Simulation summary

ScCu2Zn10 in P-1, neutral B interstitial, 26-atom cell, from the pure elements by r2SCAN+D3(BJ) (remark: doubtful: it includes the strain energy of another functional's geometry) → formation energy 1.5 eV
Ti8N4O in P-4m2, No. 115, neutral missing N atom (site 1 of 3), 26-atom cell, chemical potentials of the pure elements by TM (remark: doubtful: it includes the strain energy of another functional's geometry) → formation energy 3.6 eV
GaAlBN3 in Cmc21, neutral N vacancy (site 1 of 3), 24-atom cell, from the pure elements by r2SCAN+D3(BJ)-ATM → formation energy 5.1 eV
ordered AgSn0.5Si0.5Te2 in Fmm2, No. 42, neutral interstitial Ag, 32-atom cell, chemical potentials of the pure elements by PBEsol+D3 (remark: doubtful: it includes the strain energy of another functional's geometry) → formation energy 0.9 eV
Hf2TiSe3Te3 in P3m1, No. 156, neutral missing Te atom (site 1 of 3), 36-atom cell, chemical potentials of the pure elements by PET-OMat-S (machine-learned potential) (remark: doubtful: it includes the strain energy of another functional's geometry) → formation energy 2.5 eV
Hf5In3 in Cmmm, No. 65, neutral missing In atom (next to 10 Hf and 2 In), supercell size: 32 atoms, chemical potential limit: Hf-rich by N12 (remark: doubtful: it includes the strain energy of another functional's geometry) → formation energy 2.9 eV
PtPd8As2 in P-1, No. 2, neutral missing Pd atom (next to 3 As, 8 Pd and 2 Pt), 33-atom cell, chemical potentials of the pure elements by SOGGA (remark: doubtful: it includes the strain energy of another functional's geometry) → formation energy 1.3 eV
Cs3AgF4 in Immm, No. 71, neutral missing Ag atom, 32-atom cell, chemical potentials of the pure elements by HSE06 hybrid DFT (remark: doubtful: it includes the strain energy of another functional's geometry) → formation energy 0.9 eV
Y3Rh3In2 in P63/mcm, No. 193, neutral missing Y atom, 32-atom cell, chemical potentials of the pure elements by DFT (PBEsol) → formation energy 3.4 eV
ordered Ba0.5Sr0.25Ca0.25 in P4mm, No. 99, neutral interstitial Ba, 32-atom cell, chemical potentials of the pure elements by PET-OMAD-S (machine-learned potential) → formation energy 1.3 eV
Ba2Mg2Sb2O in P63/mmc, neutral O vacancy, 42-atom cell, from the pure elements by HSE06 hybrid DFT (remark: doubtful: it includes the strain energy of another functional's geometry) → formation energy 5.4 eV
Hf2ZrNbN4 in Pmm2, neutral Nb-on-Hf antisite (site 2 of 2), 32-atom cell, from the pure elements by HSE06 hybrid DFT (remark: doubtful: it includes the strain energy of another functional's geometry) → formation energy 1.3 eV